First-principles data

formula, symmetry, system, functional, remark, result
monoclinic zirconium dioxide, -, "substitutional Ge impurity at the Zr site, charge -1, spin 1/2, about C1 symmetry, nucleus: O with 1 Ge at 1.84 Å and 2 Zr at 2.07 to 2.17 Å, 1.84 Å from the atom with the most spin", r²SCAN on HSE06 geometries, this charge is never the stable one; in a test radical the isotropic part was over 25% off the all-electron value, isotropic ¹⁷O hyperfine coupling a -48.4 MHz; axial ¹⁷O hyperfine coupling b (A∥ = a + 2b) -13.2 MHz
oxygen-vacancy–hydrogen complex near the interface of an amorphous HfO2 film on amorphous InGaZn4O7, -, 0.2 Å into the amorphous HfO2 from interface 1, r²SCAN, one site in one model; the passivant doesn't stay bonded at the defect; this method missed its lab check, O-H bond length (charge state +3) 0.998 Å; harmonic O-H stretch wavenumber (charge state +3) 3016 cm-1; anharmonic O-H stretch wavenumber (charge state +3) 2588 cm-1; harmonic O-D stretch wavenumber (charge state +3) 2196 cm-1; anharmonic O-D stretch wavenumber (charge state +3) 1976 cm-1
cyclo[C(CHCH2)CHCHCHCH]* → cyclo[C(CHCH)CHCHCHCH]* + H* on Ru(0001), -, -, harmonic transition-state theory on RPBE//rev-vdW-DF2, -, "log10 of the forward rate constant in s⁻¹ (200 °C) 8.9; log10 of the forward rate constant in s⁻¹ (300 °C) 9.6; log10 of the forward rate constant in s⁻¹ (400 °C) 10.2; log10 of the backward rate constant in s⁻¹ (300 °C, per site at unit coverages) 7.8"
fluorine at the coincidence-lattice interface between Mo(110) and the N-terminated (000-1) face of wurtzite-structure AlN, -, "one solute atom per 0.84 nm², matched at 6:5 surface cells, rotated by 19.5°, AlN strained by 1.4% and -0.6%", r²SCAN, "this method missed its lab check; an idealized interface, with no sites tried inside the AlN; a lower, rearranged form isn't counted; a lower, rearranged form on a fracture surface isn't counted", Rice-Wang change in the work of separation per solute atom (negative if embrittling) (solute on the Mo fracture surface) -1.89 eV; change in the work of separation per area (solute on the Mo fracture surface) -0.36 J/m²
the aqueous equilibrium [VOF(OH)2] ⇌ [VO2F(OH)]⁻ + H⁺, -, -, ωB97M-V/SMD//B3LYP-D4 with 12 explicit outer waters plus a DLPNO-CCSD(T) correction found without them, the same calculation in ωB97M-V/SMD missed its lab check; the method's mean absolute error on like measurements is 1.9 log units; a large T1 diagnostic; a species often fell apart among outer waters, pKa at 25 °C -2.0
the gas-phase dissociation SeMe(SH) → SeMe + SH, -, -, B2GP-PLYP-D3(BJ)//ωB97X-D3(BJ), not checked against measurements, bond dissociation energy at 0 K 2.33 eV
SiO2/Si0.5Ge0.5(001) strained to Si, -, "Si dangling bond (backed by two Si and one Ge, a centre of the Pb family) near the interface, 0.9 Å into the Si0.5Ge0.5 from interface 1", HSE06, one site in one model, "net spin moment (charge state 0) 1 μB; length of the Si atom's shortest bond, to Si (charge state 0) 2.295 Å; intrinsic atomic orbital (IAO) charge of the Si atom (charge state 0) -0.06 e; largest Hirshfeld spin of one atom, on Si (charge state 0) 0.56 μB"
iridium acetylacetonate complex Ir(acac)3 adsorbed on Ir(111), -, acac: acetylacetonate, rev-vdW-DF2, this method missed its lab check, "adsorption energy (negative if bound) -2.22 eV; formation energy (against Ir(s), CH4(g), H2O(g) and H2(g)) 15.06 eV"
diffusion of the Si self-interstitial in bulk tetragonal MoSi2, -, -, r²SCAN, this method missed its lab check, migration barrier 0.42 eV
bare a-InGaZnO4, -, "C atom (in CH3; bonded to 3 H, and to 2 Zn of the surface) of the adsorbed product of the step AlMe2* → AlMe* + Me* (earlier: AlMe3 monomer dissociates at its bond to Me), coverage 0.86 per nm²", r²SCAN on r²SCAN+rVV10 geometries, "one small patch, and a learned potential made the glass; the product may have lower forms", "Bader charge of C (ground state) -0.56 e; Bader charge of C (with the core hole, counting its charge) -1.26 e; adsorbate's gain of Bader electrons with the core hole (which overstates the charge transfer) 0.37"
dihafnium sulfide (Hf2S), "P6_3/mmc, No. 194", r2SCAN structure, LAK, -, mean Fermi velocity 4.57 ×10⁵ m/s
gas-phase dissociative electron attachment e⁻ + HfCp(NMe2)3 → Hf(NMe2)3 + Cp⁻, -, -, ωB97M-V//ωB97X-D3(BJ), not checked against measurements, thermochemical threshold energy at 0 K 2.68 eV